First-principles data

1. Co2FePt in Pmmm, #47: MACE-MPA-0 (machine-learned potential) (remark: without LO-TO splitting) highest zone-center phonon 204 cm⁻¹
2. Cu3InO2 in R-3m, #166: PBEsol (remark: without LO-TO splitting) highest zone-center phonon 610 cm⁻¹
3. AuCoCuPt in Pmm2, #25: EAM (force field) (remark: without LO-TO splitting) highest zone-center phonon 226 cm⁻¹
4. HfTi2Fe in P4/mmm: LDA (remark: without LO-TO splitting) highest zone-center phonon 287 cm⁻¹
5. TaV2W3 in Cmmm: LDA (remark: without LO-TO splitting) highest zone-center phonon 273 cm⁻¹
6. ZrTiNbN3 in Imm2: PET-MAD-S 1.6 (machine-learned potential) (remark: without LO-TO splitting) highest zone-center phonon 526 cm⁻¹
7. Hg5SeTe4 in Cm: Stillinger-Weber (force field) (remark: without LO-TO splitting) highest zone-center phonon 202 cm⁻¹
8. Bi2InSb3Te9 in Cm, #8: PET-OMAD-S+D3(BJ) (machine-learned potential) (remark: without LO-TO splitting) highest zone-center phonon 157 cm⁻¹
9. AgCuTi2 in P4mm, #99: EAM (force field) (remark: doubtful: it relaxed to a cell whose proportions differ from the given one's by over 8%; without LO-TO splitting) highest zone-center phonon 264 cm⁻¹
10. AsCdCo in P4/nmm, #129: PBEsol (remark: without LO-TO splitting) highest zone-center phonon 231 cm⁻¹
11. FeGe2Mn in P21, #4: SevenNet-l3i5 (machine-learned potential) (remark: without LO-TO splitting) highest zone-center phonon 275 cm⁻¹
12. B2CoMnNi2 in Fmm2, #42: MACE-MPA-0 (machine-learned potential) (remark: without LO-TO splitting) highest zone-center phonon 500 cm⁻¹
13. In2GaAl2As5 in R3m: PET-OMAD-S (machine-learned potential) (remark: without LO-TO splitting) highest zone-center phonon 362 cm⁻¹
14. CHfN2Zr2 in Imm2, #44: PET-OMAD-S (machine-learned potential) (remark: without LO-TO splitting) highest zone-center phonon 606 cm⁻¹
15. ordered Ga0.6Al0.4As0.8Sb0.2 in R3m, #160: PET-MAD-S 1.6 (machine-learned potential) (remark: without LO-TO splitting) highest zone-center phonon 372 cm⁻¹
16. ordered Sb2Se1.5Te1.5 in P-1, #2: PET-OMAD-S (machine-learned potential) (remark: without LO-TO splitting) highest zone-center phonon 179 cm⁻¹
17. MoNTi in Imma, #74: PET-OMat-S (machine-learned potential) (remark: without LO-TO splitting) highest zone-center phonon 587 cm⁻¹
18. IPZn2 in P3m1, #156: PET-OMat-S (machine-learned potential) (remark: without LO-TO splitting) highest zone-center phonon 344 cm⁻¹
19. CrO4Ta in Cmmm, #65: PET-OMat-S (machine-learned potential) (remark: without LO-TO splitting) highest zone-center phonon 792 cm⁻¹
20. C2WZr in P-6m2, #187: MACE-MPA-0 (machine-learned potential) (remark: without LO-TO splitting) highest zone-center phonon 562 cm⁻¹
21. Li5Bi in R32: PBE (remark: without LO-TO splitting) highest zone-center phonon 334 cm⁻¹
22. ordered GaTe0.5Se0.5 in P3m1, #156: PET-OMat-S+D3(BJ) (machine-learned potential) (remark: without LO-TO splitting) highest zone-center phonon 285 cm⁻¹
23. Cd3SSeTe in Cm, #8: Stillinger-Weber (force field) (remark: without LO-TO splitting) highest zone-center phonon 354 cm⁻¹
24. C2NbSi in R3m, #160: PET-OMAD-S (machine-learned potential) (remark: without LO-TO splitting) highest zone-center phonon 720 cm⁻¹